Simulation summary

r²SCAN and r²SCAN+rVV10 predicts that alpha-HIO3 has a largest component of the Pockels tensor of 7.21 pm/V, a largest product of the cubed refractive index and the Pockels coefficient of 58.1 pm/V and a max. EO figure of merit n³r/ε_r (ε_r parallel to the field) of 6.52 pm/V.

r2SCAN gives La2LiO6V (space group #2) (at T = 300 K) a lattice contribution to the thermal conductivity of 3.9 W/(m·K), a monoisotopic lattice thermal conductivity of 3.9 W/(m·K), a polycrystalline lattice thermal conductivity (100 nm grain size) of 3.0 W/(m·K), a phonon thermal diffusivity of 1.7 mm²/s, a constant-volume heat capacity of 2.29 MJ/(m³ K) and a C_v-weighted anharmonic phonon linewidth as % of frequency of 2.1.